The point defect V_Al^{0} in cubic cesium hexafluoroaluminate [Fm-3m] (40-atom supercell) was studied in PBEsol, where its net spin moment of the cell equals 3 μB and its largest spin moment on one atom equals 0.374 μB.

N substituting for O (next to 2 Ta) in TaNbO5 [Pm] (1 in 20) was studied in r2SCAN, where its net spin moment of the cell equals 1 μB and its largest spin moment on one atom equals 0.558 μB.

A neutral N vacancy (next to 2 Si and 1 Ti) in TiSiN2O [Cc] (30-atom cell) was studied in PBE, where its net spin moment of the cell equals 0.999 μB and its largest spin moment on one atom equals 0.387 μB.

Within PBEsol, the point defect Sn_Al in Al3V3N8 [R3] (1 in every 6 substituted) (remark: doubtful: the moment doesn't fit the electron count, so bands are partly filled on this k-mesh) is found to have a net spin moment of the cell of 0.851 μB and a largest spin moment on one atom of 0.189 μB.